Simulation summary

compound; system; functional; remark; result
otherwise H-covered Ge(001) with a (2×1) reconstruction; "reaction PH2* + H* → PH* + H2(g) (elimination from an adsorbed fragment; the group's H leaves with the other site's H) at the two atoms of one dimer (Ge-PH2 and Ge-H), A = 2.56 nm² per surface cell"; r²SCAN+rVV10; the path's product lies well above the lowest; change in zero-point energy on reaction to the separated products -0.18 eV
bare β-Si3N4(0001); reaction SiH2(NEt2)2 → SiH2(NEt2)* + NEt2* (dissociative adsorption), in-plane supercell area of 1.50 nm²; r²SCAN+rVV10; other bonds change too; zero-point correction to the energy of reaction, from isolated reactants to the product 0.09 eV
OH-terminated amorphous SiO2 (4.1 OH/nm²); "reaction O-H* + O-Fe(C5H5)* → (O)2Fe* + CpH (later ligand exchange; following O-H* + FeCp2 → O-Fe(C5H5)* + CpH; the grafted Fe is bonded to one O and one OH of the surface), A = 1.45 nm² per surface cell"; r²SCAN+rVV10; "may be largely strain; one patch of a glass that a learned potential made"; change in zero-point energy on reaction to the separated products -0.06 eV
LiF(100) slab; ligand transfer F* + In(CH3)3 → CH3* + InF(CH3)2, which hands CH3 to a top Li atom (originally bonded to 5 F), surface area of 1.18 nm² per cell; r²SCAN+rVV10; the ligand ends on another atom; ZPE correction to the reaction energy (separated reactants → separated products) -0.04 eV
Br-terminated Si(111) (one Br per surface Si atom); etch step (*Si)3SiBr + HF(g) → (*Si)2SiBrF + *SiH (HF breaking the Si-Si back bond), simulation cell of 1.15 nm²; r²SCAN+rVV10; "other bonds change too; the product probably lies well above its usual form"; vibrational zero-point correction to the product energy with respect to the infinitely separated reactants 0.04 eV
clean In2O3(111) surface of the bixbyite phase; ligand transfer O* + CF4 → O-CF3* + F*, which hands F to a top In atom (originally bonded to 5 O), surface area of 1.78 nm² per cell; r²SCAN+rVV10; the ligand ends on another atom; zero-point contribution to the reaction energy, referenced to the separated reactants and taken to the product 0.01 eV
Ti(0001) + 3.4 I nm⁻² (terrace); etch step *TiI + *I → TiI2(g) (the Ti is an adatom, and takes I from the terrace), surface area of 1.19 nm² per cell; r²SCAN+rVV10; "r2SCAN+rVV10's magnetism here may be an artefact; the open-shell product is less sure"; zero-point vibrational energy correction to the reaction energy, final state the separated products -0.03 eV
otherwise clean pseudomorphic Si0.5Ge0.5(001)-2×1 on Si (−2.0% in-plane strain); "reaction GeH2* → GeH* + H* (decomposition of an adsorbed fragment; the group's H moves to a surface Si atom that is two bonds from its site) bridging the two atoms of one dimer (Si and Si), A = 2.36 nm² per surface cell"; r²SCAN+rVV10; "one random arrangement of the alloy; the path was followed in a higher electronic state"; change in zero-point energy on reaction -0.01 eV
Ru(10-10) + 1.1 Cl nm⁻² (terrace); etch step *RuO2 + *Cl → RuO2Cl(g) (the Ru is an adatom, and takes Cl from the terrace), surface area of 0.92 nm² per cell; r²SCAN+rVV10; "r2SCAN+rVV10's magnetism here may be an artefact; the open-shell product is less sure"; zero-point vibrational energy correction to the reaction energy, final state the separated products -0.03 eV
5-fold site on the ScF3(100) surface; "ligand transfer F* + TiCl4 → Cl* + TiFCl3, which hands Cl to a top Sc atom (originally bonded to 5 F; already with 1 Cl in place of as many F), surface area of 1.62 nm² per cell"; r²SCAN+rVV10; other bonds change too; ZPE correction to the reaction energy (separated reactants → separated products) 0.01 eV
vitreous LaAlO3; reaction La-O + HBr → La-Br + H-O of one molecule with one La-O bond, a 2.32-Å bond chosen so that the product is low in energy, with 6 O on the attacked La and 4 La on the leaving O at 108°, 112° and 126° to the bond; r²SCAN+rVV10; "a learned potential made the glass; other bonds change too; the molecule falls apart with no barrier; the attacked bond doesn't fully break"; ZPE-corrected minus uncorrected reaction energy (both measured from the free gas and the empty glass) 0.16 eV
clean titanium-terminated TiN(111) surface; etch step CCl4(g) → CCl (on 3 Ti) + 3 Cl (each on 3 Ti) (CCl4 breaking its C-Cl bond), surface area of 0.93 nm² per cell; r²SCAN+rVV10; "its electronic state is in doubt; r2SCAN+rVV10's magnetism here may be an artefact"; zero-point contribution to the reaction energy, referenced to the separated reactants and taken to the product -0.02 eV
hydroxyl-terminated β-Ga2O3(010), 5.8 terminal OH and 5.8 bridging OH per nm²; "reaction O-H* + O-GaCl2* → (O)2GaCl* + HCl (later ligand exchange; following O-H* + GaCl3 → O-GaCl2* + HCl; the grafted Ga is bonded to one O and two OH of the surface), A = 1.37 nm² per surface cell"; r²SCAN+rVV10; -; change in zero-point energy on reaction to the separated products -0.15 eV